- CdZn2SeTe2 in P3m1, no. 156: DFT-PBEsol GH 19.82 GPa, VRH Young's modulus 52.40 GPa, c11 76.96 GPa, c12 33.40 GPa, c13 32.08 GPa
- TiCrMo in Imma: DFT (LDA) mean density of states in a window of roughly ±0.2 eV centred on EF 0.616 states/eV per atom
- Ti2NiAg in Fm-3m, no. 225, on the lattice of Sc2NiAg: PBEsol+SOC net magnetic moment μ 0.5 μB/atom
- Cd3Zn2Se4Te in Cm: DFT-PBEsol formation energy per atom -0.6 eV/atom
- Zn5S4Te in R3m, no. 160: hybrid DFT (HSE06) calculated smallest direct gap 1.146 eV
- TiZr2MoN4 in P3m1: hybrid DFT (HSE06) calculated Eg 0.0 eV
- InBNAs in Amm2, no. 38: optB88-vdW formation energy per atom -0.1 eV/atom
- InAlPAs in Pmm2: DFT-PBEsol formation energy per atom -0.3 eV/atom
- ScGe2NbO8 in I-4m2, on the lattice of YGe2NbO8: hybrid DFT (HSE06) calculated Eg 4.4 eV
- Al3BN2P2 in Cm, no. 8, on the lattice of Al3BN2As2: DFT (r2SCAN) calculated smallest direct gap 0.834 eV
- Pb3HgTe4 in R3m, no. 160: r2SCAN+rVV10 (remark: doubtful: it includes the strain energy of another functional's geometry) formation energy per atom -0.2 eV/atom
- Ag2AuCu2 in Cm, no. 8: DFT (r2SCAN) volumetric mass density 11.88 g/cm^3, ⟨dNN⟩ 2.657 angstrom, a-axis lattice constant 8.420 angstrom, lattice parameter b 4.047 angstrom, unit cell dimension c 5.858 angstrom, conventional unit cell angle β 130.9 °
- Sr2Cu3Ge in R-3m, no. 166, on the lattice of Sr2Pd3Ge: DFT-PBEsol ⟨dNN⟩ 2.805 angstrom, ⟨dNN⟩ (Cu site, 12-fold coordination) 2.997 angstrom
- WTiZrSnS8 in P-1: DFT (r2SCAN) mean density of states in a window of roughly ±0.4 eV centred on EF 0.332 states/eV per atom, max. Γ phonon freq. (computed cell) 361.1 cm⁻¹
- Sn2SeS in Cm, no. 8: DFT (r2SCAN) max. Γ phonon freq. (computed cell) 281.8 cm⁻¹, excess enthalpy over a mechanical mixture of I4/m SnS and I4/m SnSe 5.362 meV atom⁻¹
- HfZrRu2Sb2 in P-4m2, no. 115, +2.4% uniaxial strain along [110]: vdW-DF3-opt1 calculated Eg 0.0 eV